W$_2$Ti (101) surface (I4/mmm, No. 139), 11.9 Å film
functional: DFT-r2SCAN
calculated band gap: 0.00 eV

NiIr$_2$Ge$_4$, (001) thin film, about 11 Å thick (on the ordered crystal's own axes), with Ru for the outermost Ir
functional: DFT-HSE06
calculated band gap: 0.00 eV

SnIn$_3$Au$_3$ (0001) surface (R$\bar{3}$, No. 148), 11.3 Å film
functional: DFT-r2SCAN
calculated band gap: 0.00 eV

LaRhSi (P213)
functional: HSE12s+SOC
calculated band gap: 0.00 eV
measured: band gap = 0 eV (cubic, a metal, no gap)

SnGeTe$_3$ (010) surface (Ima2, No. 46), 6.3 Å film
functional: DFT-HSE06
calculated band gap: 0.00 eV

HgCdTe$_2$ (110) surface (I$\bar{4}$2d, No. 122), 9.2 Å film
functional: HISS
calculated band gap: 1.94 eV

HfTiMnRh (P4mm)
functional: PBEsol+DMFT
calculated band gap: 0.00 eV

AgPd$_2$IrO$_6$ (R3, No. 146)
functional: DFT-HSE06
remark: doubtful
calculated band gap: 0.24 eV

KSnBr3 (Cmcm), (100) surface, 6.4 Å film
functional: HLE16
calculated band gap: 1.86 eV

AgCuNaPS$_4$ (I$\bar{4}$, No. 82)
functional: DFT (LDA)
calculated band gap: 1.60 eV

TaNb2O6 (P42/mnm), (001) surface, 4.4 Å film
functional: DFT-HSE06
calculated band gap: 0.00 eV

PuSb$_2$ (Cmce, No. 64)
functional: HSEsol
calculated band gap: 0.00 eV

La6AgGa (I4/mmm), (100) surface, 13.3 Å film
functional: HSEsol
calculated band gap: 0.00 eV

BaCa2Zn2Ga2 (R-3m), (11-20) surface, 11.4 Å film
functional: DFT-PBEsol
calculated band gap: 0.00 eV

IrSiTe (P2$_1$/c, No. 14)
functional: LAK
calculated band gap: 1.25 eV

Bf-TiB
functional: HSEsol
calculated band gap: 0.00 eV
measured: TiB (Pnma): band gap = 0 eV (a metal, no gap)